DFT results

[PBE0-D3(BJ)//ωB97X-D3(BJ)] the gas-phase ion-pair formation e⁻ + SiMe(OH) → SiMe⁺ + OH⁻ + e⁻ (remark: not checked against measurements): reaction threshold energy from thermochemistry at 0 K = 10.57 eV